Simulation summary

DFT (r2SCAN) run on IrHo6O12 (R-3, no. 148) (remark: 4f moments left out; the magnetic order is undecided) finished: largest atomic moment = 1.23 μB, magnetisation = 0.14 T, lead of parallel spins over the best other order = -3 meV per magnetic atom
r²SCAN+rVV10 run on TlInS2-III (P63/mmc) finished: magnetic moment = 0.00 μB per atom
DFT (r2SCAN) run on AgCuInGaTe4 (I-4) finished: bulk modulus = 48 GPa
DFT (r2SCAN) run on Y5BSe4 (I4/m, no. 87) finished: bulk modulus = 79 GPa
r²SCAN's bands fitted to HSE06's (with spin-orbit coupling) run on chalcopyrite AlCuSe2 (I-42d, no. 122) finished: band gap of the bands used, in HSE06 with spin-orbit coupling = 2.24 eV
DFT (r2SCAN) run on Sc7Ge2Te2 (Imm2, no. 44) finished: shear modulus = 42 GPa, Young's modulus = 107 GPa
HSE06+D3 run on VLaO4 (P2_1/c, no. 14) finished: theoretical least direct gap = 5.41 eV, density = 5.21 g/cm³, energy above competing phases = 6 meV/atom
DFT (r2SCAN) run on Sr2F5 (R3m) (remark: the magnetic order is undecided) finished: magnetic moment = 0.14 μB per atom
Boltzmann equation in r²SCAN, with N's mass set to 3 run on MoTiN2 (P6_3/mmc, no. 194), temperature: 300, mass of: N, mass: 3.0 (remark: without scattering by electrons; metallic, and in good metals electrons carry most of the heat; the lattice part leaves out scattering by electrons, so may be too high) finished: mean lattice thermal conductivity at 300 K by the Boltzmann equation in r2SCAN, with one element's mass changed = 80.50 W/(m K), lattice thermal conductivity in its best direction at 300 K by the Boltzmann equation in r2SCAN, with one element's mass changed = 90.76 W/(m K), lattice thermal conductivity in its worst direction at 300 K by the Boltzmann equation in r2SCAN, with one element's mass changed = 59.98 W/(m K), ratio of the best direction's lattice thermal conductivity to the worst's at 300 K by the Boltzmann equation in r2SCAN, with one element's mass changed = 1.51, mean lattice thermal conductivity with one isotope of each element at 300 K by the Boltzmann equation in r2SCAN, with one element's mass changed = 149.24 W/(m K), lattice thermal conductivity along a at 300 K by the Boltzmann equation in r2SCAN, with one element's mass changed = 90.76 W/(m K)
r²SCAN+U run on Sc2Cu2Ba4O9 (Fmmm, no. 69) finished: shear modulus = 47 GPa, Young's modulus = 122 GPa
DFT (r2SCAN) run on Ti6O2N (P-31m, no. 162) finished: resistivity at 300 K of a square wire 8 nm wide in r2SCAN, with any correction for spin-orbit coupling = 93.8 μΩ cm, Drude lifetime of the electrons at 300 K in r2SCAN, with any correction for spin-orbit coupling = 7.4 fs, phonon-limited resistivity at 77 K by Ziman's formula in r2SCAN, with any correction for spin-orbit coupling = 7.37 μΩ cm, plasma energy in r2SCAN, with any correction for spin-orbit coupling = 2.75 eV, rise of the phonon-limited resistivity with temperature at 300 K in r2SCAN, with any correction for spin-orbit coupling = 0.417 % per K, ratio of the highest to the lowest resistivity by direction = 1.16
rev-vdW-DF2 run on TeSe (P1, no. 1) finished: volume = 29.0 Å³ per atom
DFT (r2SCAN) run on Zn2Zr3O (P4_132, no. 213) (remark: the magnetic order is undecided) finished: magnetic moment = 0.10 μB per atom
r²SCAN+rVV10 run on MgCu2SiSeS3 (Pmn2_1, no. 31) finished: volume = 19.2 Å³ per atom
DFT (r2SCAN) run on Ga3IrY3 (Cmcm, no. 63), wavelength: 633, thickness: 10 finished: mean absorption of a small sphere in water from 400 to 700 nm = 21.1 μm² per μm³, mean absorption of a small sphere in water from 700 to 1350 nm = 5.7 μm² per μm³, mean ε2 of the transitions between bands from 800 to 2500 nm = 36.1
hybrid DFT (HSE06) run on Ga4BaO7 (C2/c, no. 15) finished: volume = 15.1 Å³ per atom